First-principles data

triclinic CuIn2SeS3 (P1, no. 1); DFT (r2SCAN) (remark: without LO-TO splitting); highest optical phonon frequency at Γ: 313 cm-1
tetragonal Cs3AgF7 (P4/mbm, no. 127); DFT (r2SCAN) (remark: has imaginary modes; without LO-TO splitting); highest optical phonon frequency at Γ: 613 cm-1